Calculations on V_Si[0] (site 3 of 6) in SnSi3C2Ge2 (Pm) (32-atom supercell, elemental reference states) with r2SCAN meta-GGA yield a formation energy of 0.90 eV. Calculations on P_O in AsOF (P21/c) (x_P = 25%) with r2SCAN+D3(BJ) yield a lattice constant a of 5.306 Å, a lattice constant b of 4.539 Å, a lattice constant c of 9.334 Å, a mean distance from the doped site to its 2 nearest neighbours of 2.412 Å and a change in volume per atom of 8.517 %. With HSE06 hybrid DFT, we obtain for BaCu2Si (P63/mmc) a theoretical band gap of 0.00 eV. Calculations on MnFe6Ga6 (Immm) with r2SCAN+rVV10 yield a density of states within about 0.4 eV of the Fermi level of 0.409 states/eV per atom, a spin polarisation near the Fermi level of -14.38 % and a largest spin moment on one atom of 3.944 μB. With PET-OMAD-S (machine-learned potential), we obtain for Ir3PtB8 (Fmm2) a shear modulus (Hill average) of 68.95 GPa, a Young's modulus (Hill average) of 190.9 GPa, a highest zone-centre vibration of the computed cell of 803.5 cm⁻¹, an energy of mixing from IrB2 and PtB2 in the Pmmn structure of 2.656 meV/atom, a Poisson's ratio (Hill average) of 0.385 and a longitudinal speed of sound in a polycrystal of 5.412 km/s. Calculations on the (001) surface of Hf2TaNbGe2 (Immm) (22.0 Å film) with r2SCAN+SOC yield a work function of 3.17 eV. With HSE06 hybrid DFT, we obtain for Ta_V in FrVN2 (Fd-3m) (1/8 substitution) a substitution energy of -0.64 eV. With mTASK, we obtain for a nanosheet of CdI2-type cobaltous bromide (1 layer thick) an electron affinity of 4.17 eV. Calculations on Ni_Co in PtCoO2 (R-3m) (1/7 substitution) with DFT (PBEsol) yield a density of states within about 0.4 eV of the Fermi level of 0.312 states/eV per atom, a spin polarisation near the Fermi level of 23.11 %, a net spin moment of the cell of 1.216 μB and a largest spin moment on one atom of 0.864 μB. With MACE-MPA-0+D3(BJ) (machine-learned potential), we obtain for the (101) LaAuO surface (P4/nmm) (14.1 Å slab) a surface energy of 1.07 J/m2. Calculations on the (11-20) TiPtGa surface (P63/mmc) (6.5 Å slab) with DFT-LDA yield a work function of 5.03 eV. Calculations on the (10-10) BaV2CoO8 surface (P-3) (4.5 Å slab) with r2SCAN meta-GGA yield a magnetic moment of 0.08 μB/atom. With HSE06 hybrid DFT, we obtain for BaYAgSe3 (Cmcm) a formation energy of -1.78 eV/atom. With DFT (PBEsol), we obtain for Pb3ZnSTeSe2 (Amm2) a volume of 27.9 Å³/atom. With r2SCAN+SOC, we obtain for the (101) Zr4AlAs surface (P4/mcc) (6.3 Å slab) (remark: doubtful: it includes the strain energy of another functional's geometry) a surface energy of 1.83 J/m2. With vdW-DF-C09, we obtain for La_Mo in molybdenite (moly disulfide) (P63/mmc) (1/8 substitution) a theoretical widest gap near the Fermi level of 0.382 eV and a theoretical gap between filled and empty levels of 0.000 eV. With DFT (PBEsol), we obtain for Cr substituting for Sn in chalcopyrite ZnSnP2 (I-42d) (1 in 8) a net spin moment of the cell of 2 μB and a largest spin moment on one atom of 1.937 μB. Calculations on the (11-20) CsTlO2 surface (R-3m) (5.3 Å slab) with r2SCAN meta-GGA yield an electron affinity of 2.34 eV. Calculations on V_Cd[0] in Cd4OF6 (P42/nmc) (44 atoms per supercell) with RS-DDH (remark: doubtful) yield a theoretical widest gap near the Fermi level of 2.574 eV. Experimentally, bulk Ga0.5In0.5Sb (alloy, F-43m) has a band gap of 0.43 eV. With HSE03, we obtain for the (110) chalcopyrite InGaSb2 surface (13.4 Å slab) a theoretical band gap of 0.93 eV. Calculations on Na_Li[0] in K2NaLiTe2 (P-4m2) (48 atoms per supercell) with r2SCAN meta-GGA yield a mean outward shift of the defect site's first shell of neighbours of 0.114 Å and a largest shift of a host atom of 0.114 Å. Calculations on the (100) surface of GdCrO3 (Pnma) (11.0 Å film) with DFT (PBEsol) (remark: not the ground state) yield a surface energy of 1.50 J/m2. With SevenNet-l3i5 (machine-learned potential), we obtain for Sr2Zn6In (P-3m1) a formation energy of -0.24 eV/atom. Calculations on Zr_Nb (3-fold site) in Nb3GaC2 (P63/mmc) (1/24 substitution) with TM (remark: doubtful: it includes the strain energy of another functional's geometry) yield a substitution energy of -0.35 eV.